{"formula": "3R-molybdenum ditelluride", "experiment": "MoTe2 (P63/mmc): band gap = 1.0 eV (single crystal, resistivity versus temperature)", "xc": "optB86b-vdW", "calculated band gap [eV]": 0.76}
{"formula": "Mg23OsMo8O48", "sg": "P1, #1", "xc": "HSE06 hybrid DFT", "calculated band gap [eV]": 1.51}
{"formula": "YSc7C6", "sg": "R3, #146", "xc": "r2SCAN+rVV10", "calculated band gap [eV]": 0.57}
{"formula": "YBi2ScO8", "sg": "C2, #5", "xc": "HSE06 hybrid DFT", "calculated band gap [eV]": 2.23}